Calculated properties

1. transition state of the gas-phase abstraction Ir(EtCp)(cod) + OH → Ir(cyclo[C(CHCH3)CHCHCHCH])(cod) + H2O, doublet path; cod: 1,5-cyclooctadiene: ωB97X-D3(BJ) magnitude of the imaginary frequency 630 cm-1, total Hirshfeld charge on the first reactant's atoms 0.13 e, net spin population on the first reactant's atoms 0.33
2. the transition state of the gas-phase ligand exchange TiI4 + BCl3 → TiClI3 + BCl2I, singlet path, step 2 of 2: ωB97X-D3(BJ) magnitude of the imaginary frequency 170 cm-1, total Hirshfeld charge on the first reactant's atoms 0.11 e
3. gas-phase silyl-transfer TS leading from the reactants Ir(CH2CHCH2)(CO)3 and Si2H6 to the products Ir(SiH3)(CO)3 and SiH3CH2CHCH2, singlet path, step 2 of 2: ωB97X-D3(BJ) magnitude of the imaginary frequency 322 cm-1, Ir-Si distance (additional bond between the two reactants) 2.59 Å, Ir-Si Mayer bond order (additional bond between the two reactants) 0.38, total Hirshfeld charge on the first reactant's atoms 0.13 e
4. transition state of the gas-phase reaction Hf(CH3)2Cp2 + SiCl(OSiH3)3 → Hf(CH3)Cp2Cl + Si(CH3)(OSiH3)3, singlet path; second reactant: a molecular model of a chloride; surface modeled: silica: ωB97X-D3(BJ) magnitude of the imaginary frequency 37 cm-1, total Hirshfeld charge on the first reactant's atoms 0.46 e
5. the transition state of the gas-phase ligand exchange Si(OCH3)4 + SiH2Cl2 → SiCl(OCH3)3 + SiH2ClOCH3, singlet path: ωB97X-D3(BJ) magnitude of the imaginary frequency 67 cm-1, total Hirshfeld charge on the first reactant's atoms 0.07 e
6. transition state of the gas-phase abstraction Cu(iPr-amd) + H → Cu(CH3CH(CH2)NC(CH3)NCH(CH3)CH3) + H2, doublet path; iPr-amd: N,N'-diisopropylacetamidinate: ωB97X-D3(BJ) magnitude of the imaginary frequency 1512 cm-1, Cu-H distance (additional bond between the two reactants) 1.59 Å, Cu-H Mayer bond order (additional bond between the two reactants) 0.55, total Hirshfeld charge on the first reactant's atoms 0.11 e, net spin population on the first reactant's atoms 0.95
7. first-order saddle point on the gas-phase protolysis pathway from NbCl5 + N2H4 to Nb(NH2NH)Cl4 + HCl, singlet path, step 2 of 2: ωB97X-D3(BJ) magnitude of the imaginary frequency 192 cm-1, Cl-H distance (additional bond between the two reactants) 2.21 Å, Cl-H Mayer bond order (additional bond between the two reactants) 0.17, total Hirshfeld charge on the first reactant's atoms -0.31 e
8. TS of the ligand exchange CrO2Cl2(g) + BH3(g) → CrH(O)2Cl(g) + BH2Cl(g), singlet path, step 1 of 2: ωB97X-D3(BJ) magnitude of the imaginary frequency 85 cm-1, total Hirshfeld charge on the first reactant's atoms 0.22 e
9. the transition state of the gas-phase abstraction SiH(CH3)3 + H → SiH(CH2)(CH3)2 + H2, doublet path: ωB97X-D3(BJ) magnitude of the imaginary frequency 1419 cm-1, total Hirshfeld charge on the first reactant's atoms 0.02 e, net spin population on the first reactant's atoms 0.60
10. transition state of the gas-phase reaction Zr(N(CH3)2)4 + cyclo[OSiH2OSiH2] → Zr(OSiH2OSiH2N(CH3)2)(N(CH3)2)3, singlet path, step 2 of 2; second reactant: a molecular model of a siloxane ring of two Si; surface modeled: silica: ωB97X-D3(BJ) magnitude of the imaginary frequency 91 cm-1, total Hirshfeld charge on the first reactant's atoms 0.20 e
11. transition state of the gas-phase reaction MoH2Cp2 + Si(OH)2(OSiH3)2 → MoH(OSi(OH)(OSiH3)2)Cp2 + H2, singlet path; second reactant: a molecular model of a geminal silanol; surface modeled: silica: ωB97X-D3(BJ) magnitude of the imaginary frequency 582 cm-1, Mo-H distance (additional bond between the two reactants) 2.38 Å, Mo-H Mayer bond order (additional bond between the two reactants) 0.19, total Hirshfeld charge on the first reactant's atoms 0.59 e
12. abstraction transition state of GeH4(g) + H(g) → GeH3(g) + H2(g), doublet path: ωB97X-D3(BJ) magnitude of the imaginary frequency 746 cm-1, total Hirshfeld charge on the first reactant's atoms 0.01 e, net spin population on the first reactant's atoms 0.26
13. transition state for the gas-phase addition reaction RuO4 + CH3OH → RuO3(CH3O)(OH), singlet path: ωB97X-D3(BJ) magnitude of the imaginary frequency 1105 cm-1, total Hirshfeld charge on the first reactant's atoms 0.05 e
14. transition state of the gas-phase reaction MoOCl4 + B(OH)(OSiH3)2 → Mo(OB(OSiH3)2)(OH)Cl4, singlet path; second reactant: a molecular model of boron's hydroxyl; surface modeled: silica: ωB97X-V magnitude of the imaginary frequency 1323 cm-1, total Hirshfeld charge on the first reactant's atoms 0.07 e
15. the transition state of the gas-phase insertion SiCl4 + SiF2 → SiCl3SiClF2, singlet path: ωB97X-D3(BJ) magnitude of the imaginary frequency 161 cm-1, total Hirshfeld charge on the first reactant's atoms -0.03 e
16. first-order saddle point on the gas-phase protolysis pathway from SiF4 + N2H4 to SiF3NHNH2 + HF, singlet path: ωB97X-D3(BJ) magnitude of the imaginary frequency 702 cm-1, total Hirshfeld charge on the first reactant's atoms -0.24 e
17. the transition state of the gas-phase ligand exchange VCl4 + Al(CH3)3 → V(CH3)Cl3 + Al(CH3)2Cl, doublet path: ωB97X-D3(BJ) magnitude of the imaginary frequency 70 cm-1, total Hirshfeld charge on the first reactant's atoms 0.21 e, net spin population on the first reactant's atoms 0.99
18. TS of the ligand exchange MoOCl4(g) + Al(CH3)3(g) → MoO(CH3)Cl3(g) + Al(CH3)2Cl(g), singlet path, step 1 of 2: ωB97X-D3(BJ) magnitude of the imaginary frequency 70 cm-1, total Hirshfeld charge on the first reactant's atoms 0.19 e
19. transition state of the gas-phase reaction Mo(cyclo[CH2CHCHCHCHCHCH])(CO)2 + SiH3NHSiH3 → MoH(cyclo[CH2CHCHCHCHCHCH])(N(SiH3)2)(CO)2, singlet path; second reactant: a molecular model of an imide bridge; surface modeled: silicon nitride: ωB97X-D3(BJ) magnitude of the imaginary frequency 913 cm-1, total Hirshfeld charge on the first reactant's atoms 0.32 e
20. first-order saddle point on the gas-phase protolysis pathway from Rh(CH2CHCH2)(CO)2 + HCOOH to Rh(HCOO)(CO)2 + CH3CHCH2, singlet path: ωB97X-D3(BJ) magnitude of the imaginary frequency 1458 cm-1, total Hirshfeld charge on the first reactant's atoms 0.09 e
21. gas-phase SiHCl3 + SiH3 → SiHCl2 + SiH3Cl abstraction transition state, doublet path: ωB97X-D3(BJ) magnitude of the imaginary frequency 162 cm-1, Si-Si distance (additional bond between the two reactants) 2.53 Å, Si-Si Mayer bond order (additional bond between the two reactants) 0.55, total Hirshfeld charge on the first reactant's atoms -0.07 e, net spin population on the first reactant's atoms 0.67
22. the transition state of the gas-phase oxidative addition Pt(CH3)2(CO)2 + NH3 → PtH(CH3)2(NH2)(CO)2, singlet path: ωB97X-D3(BJ) magnitude of the imaginary frequency 1354 cm-1, total Hirshfeld charge on the first reactant's atoms 0.10 e
23. abstraction transition state of AlH(CH3)2(g) + H(g) → AlH(CH2)(CH3)(g) + H2(g), doublet path: ωB97X-D3(BJ) magnitude of the imaginary frequency 1448 cm-1, total Hirshfeld charge on the first reactant's atoms 0.02 e, net spin population on the first reactant's atoms 0.56
24. transition state of the gas-phase reaction HfCpCl3 + C6H5OH → Hf(OC6H5)CpCl2 + HCl, singlet path; second reactant: a molecular model of a phenolic hydroxyl; surface modeled: an oxidised carbon mask, or a resist: ωB97X-D3(BJ) magnitude of the imaginary frequency 189 cm-1, total Hirshfeld charge on the first reactant's atoms 0.06 e
25. transition state of the gas-phase ligand exchange MoF6 + SiH3N(CH3)2 → Mo(N(CH3)2)F5 + SiH3F, singlet path: ωB97X-D3(BJ) magnitude of the imaginary frequency 138 cm-1, total Hirshfeld charge on the first reactant's atoms -0.06 e
26. transition state of the gas-phase ligand exchange Pt(MeCp)(CH3)3 + Al(CH3)2Cl → Pt(MeCp)(CH3)2Cl + Al(CH3)3, singlet path, step 1 of 2: ωB97X-D3(BJ) magnitude of the imaginary frequency 97 cm-1, total Hirshfeld charge on the first reactant's atoms 0.15 e
27. first-order saddle point on the gas-phase protolysis pathway from SiH2Cl2 + (CH3)3CNH2 to SiHCl2NHC(CH3)3 + H2, singlet path: ωB97X-D3(BJ) magnitude of the imaginary frequency 1511 cm-1, Si-H distance (additional bond between the two reactants) 1.86 Å, Si-H Mayer bond order (additional bond between the two reactants) 0.22, total Hirshfeld charge on the first reactant's atoms -0.20 e
28. transition state of the gas-phase silylation Pt(CH3)2(cod) + SiH4 → Pt(SiH3)(CH3)(cod) + CH4, singlet path, step 1 of 2; cod: 1,5-cyclooctadiene: ωB97X-D3(BJ) magnitude of the imaginary frequency 120 cm-1, Pt-H distance (additional bond between the two reactants) 1.84 Å, Pt-H Mayer bond order (additional bond between the two reactants) 0.24, total Hirshfeld charge on the first reactant's atoms 0.05 e
29. transition state of the gas-phase oxidative addition Ir(acac)(CO)2 + HCl → IrH(acac)Cl(CO)2, singlet path; acac: acetylacetonate: ωB97X-D3(BJ) magnitude of the imaginary frequency 695 cm-1, total Hirshfeld charge on the first reactant's atoms 0.22 e
30. transition state of the gas-phase oxidative addition MoCp2 + SiH2Cl2 → Mo(SiH2Cl)Cp2Cl, singlet path: ωB97X-D3(BJ) (remark: spin-contaminated) magnitude of the imaginary frequency 145 cm-1, total Hirshfeld charge on the first reactant's atoms 0.00 e, magnitude of the net spin population on the first reactant's atoms 0.06
31. transition state of the gas-phase reaction MoOCl4 + SiF(OH)(OSiH3)2 → Mo(OSiF(OSiH3)2)(OH)Cl4, singlet path; second reactant: a molecular model of a silanol beside a fluoride; surface modeled: silica: ωB97X-V magnitude of the imaginary frequency 1149 cm-1, total Hirshfeld charge on the first reactant's atoms 0.13 e
32. transition state of the gas-phase reaction Mo(N(CH3)2)4 + SiH3NHSiH3 → Mo(N(SiH3)2)(N(CH3)2)3 + HN(CH3)2, singlet path; second reactant: a molecular model of an imide bridge; surface modeled: silicon nitride: ωB97X-D3(BJ) magnitude of the imaginary frequency 1091 cm-1, total Hirshfeld charge on the first reactant's atoms 0.26 e